Ruddlesden–Popper Cs2PbCl2I2: calculated and measured properties

Band gap
- calculated, hybrid DFT (HSE06): 3.15 eV
- calculated, TPSS: 2.58 eV
- calculated, WC: 2.38 eV
- calculated, HSEsol: 2.97 eV
- calculated, DFT (LDA): 2.28 eV
- calculated, TASK: 3.83 eV
- calculated, DFT (r2SCAN): 2.82 eV
- calculated, DD-RSH-CAM with spin-orbit coupling: 3.24 eV
- calculated, r²SCAN+rVV10: 2.73 eV
- calculated, DD-r²SCANH with spin-orbit coupling: 3.26 eV
- calculated, DFT-PBEsol: 2.26 eV
- calculated, DFT-PBE: 2.51 eV
- calculated, LAK: 3.08 eV
- calculated, optB88-vdW: 2.41 eV
- measured: 3.04 eV (Ruddlesden-Popper, direct)
- measured: 3.01 eV (optical gap, diffuse reflectance)

Lattice constant c
- calculated, DFT (r2SCAN): 19.19 Å
- calculated, hybrid DFT (HSE06): 19.38 Å
- measured: 18.879 Å (single crystal, 293 K, single-crystal X-ray diffraction)

Lattice constant a
- calculated, DFT (r2SCAN): 5.697 Å
- calculated, hybrid DFT (HSE06): 5.722 Å
- measured: 5.638 Å (single crystal, 293 K, single-crystal X-ray diffraction)